{"compound": "tin at a Σ7 (321)[-111] symmetrical tilt grain boundary in body-centered cubic molybdenum", "system": "1.08 solute atoms per nm²", "method": "RPBE", "remark": "the same calculation in r2SCAN missed its lab check", "segregation energy from its most stable site in bulk Mo (negative if bound) (most stable site) [eV]": -0.91}